## Br2CsH4N (I41/amd)
r²SCAN results
electron density-of-states effective mass: 0.40 m_e
effective DOS Nc (T = 300 K): 6.4e+18 cm⁻³
ΔE to next CB: 1.38 eV
hole effective mass mp*: 2.5 m_e
density-of-states mass md* for holes: 12 m_e
effective DOS Nv (T = 300 K): 1e+21 cm⁻³

## calcium tantalum oxide (Ca3Ta2O8) (Cmce)
r²SCAN results
electron density-of-states effective mass: 0.53 m_e
effective DOS Nc (T = 300 K): 9.7e+18 cm⁻³
ΔE to next CB: 0.30 eV
hole effective mass mp*: 5.1 m_e
density-of-states mass md* for holes: 5.1 m_e
effective DOS Nv (T = 300 K): 2.9e+20 cm⁻³

## C13H10ClNO (P-1)
r2SCAN+rVV10 results
electron density-of-states effective mass: 11 m_e
effective DOS Nc (T = 300 K): 9.1e+20 cm⁻³
ΔE to next CB: 0.00 eV
hole effective mass mp*: 8.7 m_e
density-of-states mass md* for holes: 6.5 m_e
effective DOS Nv (T = 300 K): 4.1e+20 cm⁻³

## C22H14N2 (P-1)
r2SCAN+rVV10 results
electron density-of-states effective mass: 2.0 m_e
effective DOS Nc (T = 300 K): 6.9e+19 cm⁻³
ΔE to next CB: 0.73 eV
hole effective mass mp*: 5.7 m_e
density-of-states mass md* for holes: 5.1 m_e
effective DOS Nv (T = 300 K): 2.9e+20 cm⁻³